Computed values

## SrBaIrO4 (I4mm)
SCAN results
remark: doubtful
density of states within about 0.4 eV of the Fermi level: 0.371 states/eV per atom
spin polarisation near the Fermi level: -27.39 %
largest spin moment on one atom: 0.448 μB

## TiNbTaN3 (P-6m2, #187), Bi_Ti (site 2 of 2), dopant: Bi, 25%
rSCAN results
density of states within about 0.4 eV of the Fermi level: 0.391 states/eV per atom